Computed values

AlTaO4 in P3_121 by HSE06 -> theoretical band gap 6.6 eV
Sc3Ga4TiO12 in P-1 by r2SCAN -> density 4.67 g/cm³, energy above competing phases 34 meV/atom, cohesive energy 5.98 eV/atom
CuSbTe in C2/m, (100) surface plane by r²SCAN+rVV10 -> work function 4.0 eV
MgHf(BO3)2 in R-3 by r²SCAN+rVV10 -> density 5.48 g/cm³, energy above competing phases 6 meV/atom, cohesive energy 6.93 eV/atom
K2LiTi4Si8O24 in P-1, (001) surface plane by r2SCAN -> ionization energy 1.4 eV
ZnGa2GeN4 in I-42m by r2SCAN -> shear modulus 108 GPa, Young's modulus 273 GPa
Mg3Pt3Au2Be in P-62m by r2SCAN -> shear modulus 39 GPa, Young's modulus 107 GPa
MgCoS2 in I-42d by r2SCAN -> volume 20 Å³/atom
Li18CaMg2Hf6Zr6N24 in P-3m1 by r2SCAN -> theoretical band gap 1.5 eV
Ba3Si2Te2 in P2/c by r²SCANh -> volume 41 Å³/atom
Nb2IrTe4 in C2/m by r2SCAN -> density 9.02 g/cm³, cohesive energy 4.53 eV/atom, states at Fermi level 0.392 per eV per atom
LiLuMg6 in P-43m by r2SCAN -> density 2.92 g/cm³, energy above competing phases 45 meV/atom, cohesive energy 2.02 eV/atom, states at Fermi level 0.55 per eV per atom